First-principles data

formula; symmetry; system; theory; result
Cr2NiIr5; I4/mmm, #139; -; r²SCAN+rVV10; "density of states within about 0.2 eV of the Fermi level 0.920 states/eV per atom; spin polarisation near the Fermi level 37.27 %; largest spin moment on one atom 2.476 μB"
ZnRhSi2; Pmmn; -; HSEsol; density of states within about 0.2 eV of the Fermi level 0.241 states/eV per atom
Hf4NbN4; I4/m, #87; -; r²SCAN-L; density of states within about 0.2 eV of the Fermi level 0.317 states/eV per atom
NbWMoTe6; Cm, #8; -; r²SCAN+rVV10; density of states within about 0.2 eV of the Fermi level 0.442 states/eV per atom
Sr2Cu2CdGe3; Amm2, #38; -; optB88-vdW; density of states within about 0.2 eV of the Fermi level 0.507 states/eV per atom
RhCd3Cu4; I4/mmm, #139; lattice fixed to that of RhAu3Cu4; DFT (LDA); density of states within about 0.2 eV of the Fermi level 0.398 states/eV per atom
WAg; Pm-3m, #221; -; DFT-PBEsol; "density of states within about 0.2 eV of the Fermi level 1.237 states/eV per atom; mean Fermi velocity 3.859 10⁵ m/s"
CdBi2; P-3m1, #164; -; vdW-DF2; "density of states within about 0.2 eV of the Fermi level 0.335 states/eV per atom; mean Fermi velocity 5.796 10⁵ m/s"
La4Hf2O; I4/mmm, #139; -; DFT-r2SCAN; density of states within about 0.2 eV of the Fermi level 0.963 states/eV per atom
ordered BaMnRhAs1.5P0.5; C2, #5; pressurized to 1.5 GPa; DFT-PBEsol; density of states within about 0.2 eV of the Fermi level 0.561 states/eV per atom
ordered Sn0.25Ge0.75S; Pmmm, #47; -; DFT-PBEsol; density of states within about 0.2 eV of the Fermi level 0.038 states/eV per atom
Ta5Al; C2/m, #12; pressurized to 9 GPa; AM05; density of states within about 0.2 eV of the Fermi level 0.792 states/eV per atom